DFT results

Formula	Space group	Functional	Result
Ba-Pd-Ga compound Ba2PdGa	R3m	r2SCAN+rVV10	average Bader charge of Ba 0.82 e; average Bader charge of Pd -1.17 e; average Bader charge of Ga -0.48 e
ThCr2Si2-type LaCo2Si2	-	DFT (r2SCAN)	average Bader charge of La 1.52 e; average Bader charge of Co -0.53 e; average Bader charge of Si -0.23 e
KC6O3NH2Cl2	P-1	r2SCAN+rVV10	average Bader charge of K 0.89 e; average Bader charge of C 0.25 e; average Bader charge of O -0.79 e; average Bader charge of N 0.24 e; average Bader charge of H 0.12 e; average Bader charge of Cl -0.24 e
NbV2Al	Fm-3m	DFT (r2SCAN)	average Bader charge of Nb -0.14 e; average Bader charge of V 0.17 e; average Bader charge of Al -0.20 e
Cs2Zr7CI18	R-3	r2SCAN+rVV10	average Bader charge of Cs 0.84 e; average Bader charge of Zr 1.68 e; average Bader charge of C -2.54 e; average Bader charge of I -0.61 e
SrZrV2O8 (strontium zirconium vanadium oxide)	P-3m1	DFT (r2SCAN)	average Bader charge of Sr 1.71 e; average Bader charge of Zr 2.75 e; average Bader charge of V 2.28 e; average Bader charge of O -1.13 e
Pt5SnGe (platinum tin germanide)	P4/mmm	DFT (r2SCAN)	average Bader charge of Pt -0.42 e; average Bader charge of Sn 1.27 e; average Bader charge of Ge 0.81 e
V4AlC2Sb	P-6m2	DFT (r2SCAN)	average Bader charge of V 1.15 e; average Bader charge of Al -0.31 e; average Bader charge of C -1.82 e; average Bader charge of Sb -0.67 e
NaPO3NH3	P63	DFT (r2SCAN)	average Bader charge of Na 0.90 e; average Bader charge of P 3.79 e; average Bader charge of O -1.57 e; average Bader charge of N -1.50 e; average Bader charge of H 0.51 e
C9H8Br2O	P21/c	r2SCAN+rVV10	average Bader charge of C 0.04 e; average Bader charge of H 0.14 e; average Bader charge of O -1.22 e; average Bader charge of Br -0.14 e
Cs2P2Se6	Immm	r2SCAN+rVV10	average Bader charge of Cs 0.80 e; average Bader charge of P 0.53 e; average Bader charge of Se -0.44 e
YAg3Sc2Te6 (yttrium silver scandium telluride)	C2/m	r2SCAN+rVV10	average Bader charge of Ag 0.32 e; average Bader charge of Y 1.84 e; average Bader charge of Sc 1.69 e; average Bader charge of Te -1.03 e
La-Sc-In compound La5Sc4In4	I4/m	DFT (r2SCAN)	average Bader charge of La 1.07 e; average Bader charge of Sc 0.96 e; average Bader charge of In -2.23 e
Tl3AgMn2Cl8 (thallium silver manganese chloride)	P-3m1	r2SCAN+U+rVV10	average Bader charge of Tl 0.80 e; average Bader charge of Ag 0.64 e; average Bader charge of Mn 1.40 e; average Bader charge of Cl -0.73 e
K3TaS4	Pnma	r2SCAN+rVV10	average Bader charge of K 0.83 e; average Bader charge of Ta 2.04 e; average Bader charge of S -1.14 e
TiVZn6	P-6m2	DFT (r2SCAN)	average Bader charge of Ti 1.23 e; average Bader charge of V 0.87 e; average Bader charge of Zn -0.35 e
Ca-Y-Mg-In compound CaYMgIn	F-43m	DFT (r2SCAN)	average Bader charge of Ca 1.27 e; average Bader charge of Y 1.22 e; average Bader charge of Mg -0.23 e; average Bader charge of In -2.26 e
Rh8PdPt2	C2/m	DFT (r2SCAN)	average Bader charge of Rh 0.07 e; average Bader charge of Pd -0.08 e; average Bader charge of Pt -0.26 e
Y-Pd compound YPd	Pnma	DFT (r2SCAN)	average Bader charge of Y 1.64 e; average Bader charge of Pd -1.64 e
Mg-Hf-Zr compound Mg3HfZr12	P4/mmm	DFT (r2SCAN)	average Bader charge of Mg 1.41 e; average Bader charge of Hf -0.33 e; average Bader charge of Zr -0.33 e
Cs2PtI4Br2	I4/mmm	r2SCAN+rVV10	average Bader charge of Cs 0.83 e; average Bader charge of Pt 0.33 e; average Bader charge of I -0.28 e; average Bader charge of Br -0.43 e
Nb-Ru-Zn compound NbRu2Zn	P4/mmm	DFT (r2SCAN)	average Bader charge of Nb 1.31 e; average Bader charge of Ru -0.78 e; average Bader charge of Zn 0.24 e
Li2BaSnTe4 (lithium barium tin telluride)	I-42m	r2SCAN+rVV10	average Bader charge of Li 0.89 e; average Bader charge of Ba 1.44 e; average Bader charge of Sn 0.83 e; average Bader charge of Te -1.01 e
ThBiSb (thorium bismuth antimonide)	P4/nmm	r2SCAN+rVV10	average Bader charge of Th 1.74 e; average Bader charge of Bi -0.47 e; average Bader charge of Sb -1.27 e
KGdS2 (potassium gadolinium sulfide)	R-3m	r2SCAN+rVV10	average Bader charge of K 0.80 e; average Bader charge of Gd 1.94 e; average Bader charge of S -1.37 e
Sr3N (strontium nitride)	P63/mcm	r2SCAN+rVV10	average Bader charge of Sr 0.69 e; average Bader charge of N -2.06 e
NH4BC4N4	I41/a	r2SCAN+rVV10	average Bader charge of C 0.60 e; average Bader charge of H 0.50 e; average Bader charge of B 2.13 e; average Bader charge of N -1.31 e
Sr-Mg-Pt-Au compound SrMg2PtAu	I4mm	DFT (r2SCAN)	average Bader charge of Sr 1.42 e; average Bader charge of Mg 1.49 e; average Bader charge of Pt -2.43 e; average Bader charge of Au -1.97 e
Ca-Zn-In compound Ca2ZnIn	P4/mmm	DFT (r2SCAN)	average Bader charge of Ca 1.30 e; average Bader charge of Zn -1.27 e; average Bader charge of In -1.33 e
CoPaF6 (cobalt protactinium fluoride)	R-3	r2SCAN+U	average Bader charge of Co 1.59 e; average Bader charge of Pa 2.94 e; average Bader charge of F -0.75 e
K3YU2Se6	C2/m	r2SCAN+rVV10	average Bader charge of K 0.80 e; average Bader charge of Y 1.95 e; average Bader charge of U 1.84 e; average Bader charge of Se -1.34 e
Ag6TeSe2	C2/c	DFT (r2SCAN)	average Bader charge of Ag 0.26 e; average Bader charge of Te -0.38 e; average Bader charge of Se -0.59 e